Calculated properties

Calculations on rhombohedral Mn₃N₂ in No. 167 with r2SCAN yield a magnitude of the N quadrupole coupling constant of 0.274 MHz and a highest N NQR frequency of 0.234 MHz.
With r2SCAN+rVV10 shifted to the HSE06 gap, we obtain for monoclinic K₂MgZr₂S₆ in No. 12 a long-wavelength index of refraction of 2.36, an electronic dielectric constant of 5.55, a refractive index at 589 nm of 2.56, a static electronic birefringence of 0.219, a Δn at 589 nm of 0.329 and a lowest photon energy with direct absorption coefficient α_dir ≥ 1 μm⁻¹ of 3.11 eV.
With r2SCAN, we obtain for Mg7Au2 in P-3m1 a volume of 19.9 Å³ per atom.
With r2SCAN, we obtain for monoclinic Cs₂Ni₂PaS₄ in No. 12 a computed energy band gap of 0.20 eV.
With r2SCAN, we obtain for Rb8Au2HgO in P-1 a Rb 4p PDOS per atom integrated over occupied states of 6.0, an occupied Rb 4p band center relative to the Fermi level of -12.95 eV, an Au 5d PDOS per atom integrated over occupied states of 9.9, an occupied Au 5d band center relative to the Fermi level of -3.79 eV, a Hg 5d PDOS per atom integrated over occupied states of 10 and an occupied Hg 5d band center relative to the Fermi level of -7.77 eV.
Calculations on rhombohedral RuRh₂Pd in No. 166 with r2SCAN yield a stiffness coefficient c11 of 497 GPa, a stiffness coefficient c12 of 173 GPa, a stiffness coefficient c13 of 134 GPa, a stiffness coefficient c33 of 480 GPa, a stiffness coefficient c44 of 101 GPa and a stiffness coefficient c14 of 28.6 GPa.
Calculations on rhombohedral CsNpGe₂Br₈ in No. 148 with r2SCAN+rVV10 yield a ΔEf of -1.23 eV/atom.
With r2SCAN, we obtain for monoclinic Cs₂BeO₂ in No. 14 a CBM effective mass of 0.43 mₑ.
With r2SCAN, we obtain for monoclinic KMnS₂ in No. 15 a CBM effective mass of 1.40 mₑ.
Calculations on orthorhombic V₄Pd in No. 69 with r2SCAN yield a modulus of rigidity of 49.5 GPa, a modulus of elasticity of 137 GPa, a negative ratio of transverse to axial strain of 0.39, a ρ of 7.60 g cm⁻³, a bulk modulus of 199 GPa and a universal anisotropy index A^U of 0.90.
With r2SCAN+U, we obtain for tetragonal MgV₄O₉ in No. 85 an average QTAIM atomic volume of Mg of 5.2 Å³, an average QTAIM atomic volume of V of 7.9 Å³ and an average QTAIM atomic volume of O of 13.8 Å³.
Calculations on La2Mg3 in P4/mmm with r2SCAN yield a closest Mg–Mg contact distance of 3.21 Å and a NN La–Mg separation of 3.41 Å.
With r2SCAN with spin–orbit coupling, we obtain for CrCo3Ir12 in P4/mmm a mL(Cr) with spins along the c direction of 0.060 μ_B and a Cr orbital magnetic moment (spin quantization axis along a) of 0.050 μ_B.
With r2SCAN, we obtain for monoclinic RhCu₁₁ in No. 12 a computed energy band gap of 0.00 eV.
With r2SCAN, we obtain for MoCr4Al in F-43m a K0 of 240 GPa.
Calculations on orthorhombic Ti₂C in No. 62 with r2SCAN yield a CIE L* of 69, a CIELAB a* of 3, a CIELAB b* of -3 and a chroma C* of 4.
With r2SCAN+rVV10 shifted to the HSE06 gap, we obtain for tetragonal C₁₀H₆Cl₆HgN₂ in No. 117 a long-wavelength index of refraction of 1.82, an electronic dielectric constant of 3.31, a refractive index at 589 nm of 1.87, a static electronic birefringence of 0.217, a Δn at 589 nm of 0.240 and an Abbe value of 25.
Calculations on tetragonal NaSr₂SbO in No. 123 with r2SCAN with spin–orbit coupling yield a magnitude of the valence-band spin splitting of 0.00 meV, an α (VB spin splitting) of 0.00 eV Å, a CB spin splitting of 0.00 meV and a CB spin-splitting coefficient α of 0.00 eV Å.
Calculations on orthorhombic Pd₆Au₅S in No. 71 with r2SCAN yield a N(EF) with SOC of 0.39 per eV per atom.
With r2SCAN, we obtain for tetragonal Zr₂Fe₂Ga in No. 127 an average Bader charge of Zr of 1.33 e, an average Bader charge of Fe of -0.94 e and an average Bader charge of Ga of -0.79 e.
Calculations on rhombohedral CsNa₂CeI₆ in No. 146 with r2SCAN+U yield a ΔEf of -1.63 eV/atom.
Calculations on tetragonal Zr₂CN in No. 123 with r2SCAN (remark: metallic, and in good metals electrons carry most of the heat) yield an electronic part of the thermal conductivity at room temperature derived from the electrical resistivity via the W–F law of 52 W/(m K), a Pugh's ratio B/G of 1.35, a longitudinal sound velocity of 8.47 km/s, a transverse sound velocity of 5.17 km/s, a mean sound speed of 5.71 km/s, a Debye temperature of 731 K and a minimum lattice thermal conductivity of 1.9 W/(m K).
Calculations on hexagonal Li₃Zn₂Sn₄ in No. 194 with r2SCAN yield a Zn 3d PDOS per atom integrated over occupied states of 10, an occupied Zn 3d band center relative to the Fermi level of -7.43 eV, a Sn 5s PDOS per atom integrated over occupied states of 1.5, an occupied Sn 5s band center relative to the Fermi level of -7.27 eV, a Sn 5p PDOS per atom integrated over occupied states of 3.3 and an occupied Sn 5p band center relative to the Fermi level of -2.41 eV.
Calculations on CaCu2Al3 in P6/mmm with r2SCAN yield an average QTAIM atomic volume of Ca of 13.8 Å³, an average QTAIM atomic volume of Cu of 21.5 Å³ and an average QTAIM atomic volume of Al of 14.9 Å³.